DFT results

## orthorhombic BeSiO3 (Aem2)
hybrid DFT (HSE06) results
net spin moment: 0.0 Bohr magnetons per atom

## triclinic Bi2OCl2F2 (P-1), gap: HSE06, wavelength: 589, thickness: 500
r²SCAN+rVV10 with independent particles and HSE06's gap, where absorption reaches 1 per μm results
remark: by direct transitions alone, 0.39 eV above the indirect gap
photon energy at which the absorption coefficient reaches 1 μm⁻¹: 4.99 eV

## LiRh2Ge2 (P4/mbm)
DFT (r2SCAN) results
crystallographic density D_x: 8.16 g cm⁻³
signed distance to the hull of all other phases (positive above): 57 meV per atom
cohesive energy: 4.57 eV atom⁻¹
DOS at the Fermi level: 0.25 per eV per atom

## rhombohedral BaMnVF6 (R3)
DFT-PBE results
E_f: -2.9 eV atom⁻¹

## LuAuGe (P63mc)
DFT (r2SCAN) results
calculated energy band gap: 0.0 eV

## orthorhombic Y5Co4C8Cl2 (Amm2)
DFT-PBE results
crystallographic density D_x: 4.79 g cm⁻³
signed distance to the hull of all other phases (positive above): 13 meV per atom
cohesive energy: 6.26 eV atom⁻¹
DOS at the Fermi level: 0.41 per eV per atom

## tetragonal CaSiAs2 (I-42d)
r²SCAN+rVV10 results
crystallographic density D_x: 3.82 g cm⁻³
signed distance to the hull of all other phases (positive above): 74 meV per atom
cohesive energy: 3.99 eV atom⁻¹

## monoclinic CsCoF6 (C2/m)
r²SCAN+U results
E_f: -2.0 eV atom⁻¹

## monoclinic CsKSnI6 (Cm)
hybrid DFT (HSE06) results
calculated min. direct gap: 1.15 eV

## tetragonal NiPd (P4/nmm), u: 4.0, double counting: fixed, kelvin: 600
PBEsol+DMFT at 600 K with U = 4 eV and a fixed double counting, paramagnetic results
DMFT-calculated electronic gap of the paramagnet: 0.0 eV
DFT+DMFT mass enhancement factor: 1.5
DMFT Sommerfeld coefficient C_el/T per formula unit: 25.1 mJ/(mol K²)
largest long-lived local moment along one axis in paramagnetic DMFT: 0.4 μ_B
maximum root-mean-square z component of the instantaneous local moment in DMFT: 1.09 μ_B

## Mg4O(SO4)3 (P-43m)
DFT-PBE results
crystallographic density D_x: 1.37 g cm⁻³
signed distance to the hull of all other phases (positive above): 39 meV per atom
cohesive energy: 4.75 eV atom⁻¹

## rhombohedral Gd4C2OSe (R-3m)
DFT (r2SCAN) results
remark: the magnetic order is undecided
maximum on-site magnetic moment: 6.95 μ_B
magnetisation μ_0M: 0.00 T
spin polarization ratio at the Fermi energy (absolute value): 0.0 %
lowest energy among non-FM spin configurations, referenced to FM: -1 meV per magnetic atom

## tetragonal ordered Na0.5Li0.5CuS (P-42m)
hybrid DFT (HSE06) results
calculated energy band gap: 1.9 eV

## Ba2Pt3Cd14 (R-3m)
DFT (r2SCAN) results
volume per atom: 22 Å³ per atom

## orthorhombic BaNi3Zn2Si3 (Cmcm)
r²SCAN+rVV10 results
E_f: -0.4 eV atom⁻¹

## orthorhombic TlV2S4 (Imm2)
DFT (r2SCAN) results
net spin moment: 0.0 Bohr magnetons per atom

## triclinic K4MnPd3F12 (P-1)
hybrid DFT (HSE06) results
maximum on-site magnetic moment: 4.30 μ_B
magnetisation μ_0M: 0.42 T

## rhombohedral Ce2Ir6Ge (R-3m)
DFT-PBE results
net spin moment: 0.0 Bohr magnetons per atom

## monoclinic MnTiBr5 (P2/c)
r²SCAN+U+rVV10 results
crystallographic density D_x: 4.26 g cm⁻³
signed distance to the hull of all other phases (positive above): 7 meV per atom

## antifluorite Ca2Sn
DFT (r2SCAN) results
E_f: -0.8 eV atom⁻¹

## orthorhombic Hg6B8O15 (Cmcm)
r²SCAN+rVV10 results
E_f: -1.9 eV atom⁻¹

## rhombohedral CoRhO2 (R-3m)
DFT (r2SCAN) results
E_f: -1.0 eV atom⁻¹

## Al(OH)3 (R3c), no spin
r²SCAN+rVV10 results
E_f: -1.9 eV atom⁻¹
lab value: Al(OH)3 (gibbsite (hydrargillite), P21/c): formation enthalpy -1300 kJ/mol (298 K)

## rhombohedral KHg4Sb3 (R-3m)
DFT (r2SCAN) results
crystallographic density D_x: 7.65 g cm⁻³
signed distance to the hull of all other phases (positive above): 94 meV per atom
cohesive energy: 1.38 eV atom⁻¹
DOS at the Fermi level: 0.175 per eV per atom